We ran DFT (LDA) on a Mg substitutional on Zn ($\mathrm{Mg_{Zn}}$) in HfCuZn [#157] (on 1 of 9 sublattice sites) and found that its density of states N(E) averaged over approximately E$_F$ ± 0.4 eV is 0.664 states/eV per atom.
We ran optPBE-vdW on a Pt substitutional on Al ($\mathrm{Pt_{Al}}$) (site 1 of 3) in h-TiAl$_2$ (on 1 of 24 sublattice sites) and found that its density of states N(E) averaged over approximately E$_F$ ± 0.4 eV is 0.506 states/eV per atom.